First-principles data

## hexagonal zinc telluride (ZnTe) [P6_422]
HSE06 results
lattice constant a: 4.312 Å
lattice constant c: 9.736 Å

## Fe3CoPtNi3 [Pmm2]
r2SCAN results
lattice constant a: 3.509 Å
lattice constant b: 3.666 Å
lattice constant c: 7.341 Å
density: 10.51 g/cm³
mean distance to the nearest neighbour: 2.496 Å
mean distance from Pt to its 12 nearest neighbours: 2.586 Å

## tetragonal K2NaCdF6 [I4/m], neutral hydrogen interstitial, 30 atoms per supercell
r2SCAN results
largest shift of a host atom: 0.553 Å

## orthorhombic yttrium orthoferrite, (1 0 0) face, film 11.1 angstroms in thickness
HSE06 results
remark: doubtful: the run may have ended in a false, metastable or unconverged electronic or spin state
calculated band gap: 1.4 eV
expt.: YFeO3 (Pnma): band gap = 2.6 eV (n-type electrode)

## InAlSe2 [Cc], As substituting for Se (site 2 of 2), 1 in 16
PBEsol results
substitution energy: 1.5 eV

## hexagonal Fe2Ge [P-62m], (10-10) face, film 22.8 angstroms in thickness
r2SCAN results
mean distance to the nearest neighbour: 2.423 Å
distance between the film's outermost nuclei: 21.57 Å
shortest distance between two atoms: 2.337 Å

## tetragonal YZrSb [I4/mmm], bismuth-for-antimony substitution, 1 in every 10 substituted
HSE06 results
density of states within about 0.4 eV of the Fermi level: 0.800 states/eV per atom

## At [Cmce], sheet, 1 layer
MGGAC results
electron affinity: 4.6 eV

## MnZnGa2 [P4/mmm], Cu substituting for Zn, 1 in 8
PBEsol results
density of states within about 0.4 eV of the Fermi level: 0.342 states/eV per atom
net spin moment of the cell: 0.000 μB
largest spin moment on one atom: 2.926 μB

## orthorhombic CrRh [Cmmm], (1 0 0) face, film 8.6 angstroms in thickness
HSE06 results
calculated band gap: 0.0 eV

## hexagonal Ti5In3 [P6_3/mcm]
HSE06 results
density of states within about 0.4 eV of the Fermi level: 0.754 states/eV per atom

## tetragonal Ti4FeZn [P4/mmm], (1 1 0) face, film 4.2 angstroms in thickness
PBEsol+SOC results
net moment: 0.2 μB/atom

## tetragonal Co2PtAl3 [P4/mmm], (1 0 1) face, film 10.7 angstroms in thickness
PBEsol results
density of states within about 0.2 eV of the Fermi level: 0.546 states/eV per atom

## triclinic Cd5Zn2S7 [P1]
r2SCAN results
lattice constant a: 4.034 Å
lattice constant b: 6.997 Å
lattice constant c: 12.27 Å

## tetragonal CoMg3In [P4/mmm]
r2SCAN results
energy of formation: 0.3 eV/atom

## cubic AgAuSn [F-43m]
HSE06 results
remark: doubtful: it includes the strain energy of another functional's geometry
energy of formation: 0.0 eV/atom